First-principles data

vdW-DF-C09 run on wurtzite Si₀.₅Ge₀.₅ (P6₃mc, hexagonal), uniaxial strain ∥ [11-20]: -3% finished: strain energy Es = 9.396 meV atom⁻¹, uniaxial stress (+ tensile, − compressive) = -4.635 GPa
SevenNet-0 (machine-learned potential) run on orthorhombic MoPtNi (Imm2, orthorhombic), +2% strain along the [001] axis, no transverse cell relaxation finished: strain energy Es = 5.615 meV atom⁻¹, uniaxial stress (+ tensile, − compressive) = 6.337 GPa
PBEsol run on orthorhombic SbNbO₄ (Pna2₁, orthorhombic), +1% biaxial (001) strain at constant perpendicular cell length finished: strain energy Es = 1.345 meV atom⁻¹, half-trace of the in-plane stress tensor (compression negative) = 1.553 GPa
MACE-MPA-0 (machine-learned potential) run on trigonal CdZn₅S₅Se (P3m1, trigonal), +2% biaxial (11-20) strain at constant perpendicular cell length finished: strain energy Es = 7.646 meV atom⁻¹, half-trace of the in-plane stress tensor (compression negative) = 2.685 GPa
HSE06+D3(BJ) run on monoclinic La₂TaSbO₈ (Cm, monoclinic), +2% biaxial (010) strain at constant perpendicular cell length (remark: doubtful: it includes the strain energy of another functional's geometry) finished: strain energy Es = 17.82 meV atom⁻¹
PET-OMAD-S (machine-learned potential) run on monoclinic RuPtNi₂Al₈ (C2, monoclinic), +1.12% [010]/[100] shear strain finished: strain energy Es = 0.310 meV atom⁻¹, shearing stress = 0.596 GPa
LDA run on ZnSnN2 (R3m), +2% biaxial strain in the (0001) plane finished: strain energy Es = 10.49 meV atom⁻¹, half-trace of the in-plane stress tensor (compression negative) = 6.321 GPa
r2SCAN run on calcite-type SrCO3 (R-3c), -1.5% uniaxial strain along [1-100] finished: strain energy Es = 0.609 meV atom⁻¹, uniaxial stress (+ tensile, − compressive) = -0.814 GPa
PET-OMat-S (machine-learned potential) run on TaW6Mo (R-3m), +2.25% shear strain between [0001] and [1-100] finished: strain energy Es = 3.398 meV atom⁻¹, shearing stress = 2.974 GPa
PBE run on monoclinic ordered Na₀.₅Li₀.₅AgIn₂S₄ (C2, monoclinic), +4.5% biaxial (001) strain at constant perpendicular cell length (remark: doubtful: it includes the strain energy of another functional's geometry) finished: strain energy Es = 0.040 meV atom⁻¹
PBEsol run on tetragonal MgSnZn₂O₄ (P-42m, tetragonal), uniaxial strain ∥ [001]: +0.8% finished: strain energy Es = 0.118 meV atom⁻¹, uniaxial stress (+ tensile, − compressive) = 0.432 GPa
PET-OMAD-S (machine-learned potential) run on A15 Nb₃Au, uniaxial strain ∥ [110]: +3% finished: strain energy Es = 5.856 meV atom⁻¹, uniaxial stress (+ tensile, − compressive) = 3.685 GPa
SevenNet-0 (machine-learned potential) run on monoclinic ScTaO₄ (P2₁, monoclinic), +4.5% biaxial strain parallel to (100) finished: strain energy Es = 44.88 meV atom⁻¹, half-trace of the in-plane stress tensor (compression negative) = 12.56 GPa
MACE-MPA-0 (machine-learned potential) run on K4CdP2 (R-3m), +3% uniaxial strain along [0001] finished: strain energy Es = 3.779 meV atom⁻¹, uniaxial stress (+ tensile, − compressive) = 1.083 GPa
PET-OMat-S (machine-learned potential) run on monoclinic ordered YSc₀.₅In₀.₅N₂ (P2/m, monoclinic), -2.4% biaxial strain parallel to (001) finished: strain energy Es = 18.57 meV atom⁻¹, half-trace of the in-plane stress tensor (compression negative) = -9.457 GPa
SevenNet-0 (machine-learned potential) run on monoclinic BaTiO₂S (Pm, monoclinic), -2.4% strain along the [010] axis, no transverse cell relaxation finished: strain energy Es = 5.126 meV atom⁻¹, uniaxial stress (+ tensile, − compressive) = -3.774 GPa
PBE run on monoclinic ordered MgGa₀.₅Al₁.₅O₄ (C2/m, monoclinic), -1.6% biaxial strain parallel to (100) finished: strain energy Es = 5.120 meV atom⁻¹, half-trace of the in-plane stress tensor (compression negative) = -5.150 GPa
MACE-MPA-0 (machine-learned potential) run on Ru5Pt3 (P-6m2), +2% biaxial strain in the (0001) plane, other dimensions held finished: strain energy Es = 25.29 meV atom⁻¹, half-trace of the in-plane stress tensor (compression negative) = 13.11 GPa
PBEsol+D3(BJ) run on B1 CsBr, -1.5% biaxial strain parallel to (001) finished: strain energy Es = 3.019 meV atom⁻¹, half-trace of the in-plane stress tensor (compression negative) = -0.798 GPa
PBE+SOC run on CuPt-ordered InP₀.₅As₀.₅, uniaxial strain ∥ [0001]: +1% finished: strain energy Es = 0.764 meV atom⁻¹, uniaxial stress (+ tensile, − compressive) = 0.909 GPa
CHGNet 0.3.0 (machine-learned potential) run on Li8VO6 (R-3), +0.75% biaxial strain in the (0001) plane finished: strain energy Es = 0.492 meV atom⁻¹, half-trace of the in-plane stress tensor (compression negative) = 1.264 GPa
Stillinger-Weber (force field) run on MoSSe, free-standing 2D crystal, under an in-plane biaxial strain of +1% finished: strain energy Es = 2.323 meV atom⁻¹, average in-plane stress σ2D (+ tensile, − compressive) = 1.218 N/m
PBE+D3(BJ) run on 2H-WSe₂, uniaxial strain ∥ [1-100]: +0.8% finished: strain energy Es = 0.685 meV atom⁻¹, uniaxial stress (+ tensile, − compressive) = 1.516 GPa
SevenNet-l3i5 (machine-learned potential) run on tetragonal AgCuGa₂Se₄ (I-4, tetragonal), +2% biaxial (001) strain at constant perpendicular cell length finished: strain energy Es = 6.682 meV atom⁻¹, half-trace of the in-plane stress tensor (compression negative) = 2.114 GPa